Within r2SCAN, crystalline Al₃Ti on an amorphous Al₂O₃ substrate (remark: a learned potential made the glass) is found to have a work function of the parted electrode of 3.984 eV and a unrelaxed work of separation of 1.690 J/m².
Within r2SCAN, largely disordered Y on an amorphous HfSiO₄ substrate, with 7 interfacial O atoms per nm² (remark: a learned potential made the glass) is found to have a work function of the parted electrode of 3.040 eV.
Ru3Ag on amorphous ZrO2 was studied in r2SCAN (remark: a learned potential made the glass), where its work function of the parted electrode equals 4.177 eV and its unrelaxed work of separation equals 1.110 J/m².
crystalline TaWC₂ on an amorphous Al₂O₃ substrate, with 4.5 interfacial O atoms per nm² was studied in r2SCAN (remark: a learned potential made the glass), where its work function of the parted electrode equals 5.127 eV.
V₃Si on an amorphous ZrO₂ substrate was studied in r2SCAN (remark: a learned potential made the glass), where its work function of the parted electrode equals 3.751 eV and its unrelaxed work of separation equals 3.052 J/m².
Within r2SCAN, crystalline Mo3NbN4 on amorphous ZrO2 with 4.5 O/nm² between them (remark: a learned potential made the glass) is found to have a work function of the parted electrode of 5.944 eV.
Within r2SCAN, crystalline TaZr on an amorphous HfSiO₄ substrate, with 7 interfacial O atoms per nm² (remark: a learned potential made the glass) is found to have a work function of the parted electrode of 3.317 eV and a unrelaxed work of separation of 2.234 J/m².
Within r2SCAN, crystalline HfNbC2 on amorphous Al2O3 with 7 O/nm² between them (remark: a learned potential made the glass) is found to have a work function of the parted electrode of 4.940 eV.
crystalline HfN on an amorphous HfO₂ substrate, with 4.5 interfacial O atoms per nm² was studied in r2SCAN (remark: a learned potential made the glass), where its work function of the parted electrode equals 5.588 eV.
crystalline AuNb on an amorphous HfO₂ substrate, with 2 interfacial O atoms per nm² was studied in r2SCAN (remark: a learned potential made the glass), where its work function of the parted electrode equals 4.631 eV and its unrelaxed work of separation equals 2.395 J/m².
W₃Rh on an amorphous HfSiO₄ substrate was studied in r2SCAN (remark: a learned potential made the glass), where its work function of the parted electrode equals 4.308 eV and its unrelaxed work of separation equals 1.732 J/m².
crystalline V₃MoC₄ on an amorphous Al₂O₃ substrate, with 4.5 interfacial O atoms per nm² was studied in r2SCAN (remark: a learned potential made the glass), where its work function of the parted electrode equals 5.078 eV.